DFT results

one H2S molecule on free-standing graphene with a six-atom hole (one ring) whose 6 rim atoms are replaced by N, dissociated and chemisorbed by r2SCAN+rVV10 (remark: one such state, which may not be the lowest) => maximum displacement magnitude u_max among sheet atoms 0.42 angstrom, net spin magnetisation 0.00 μ_B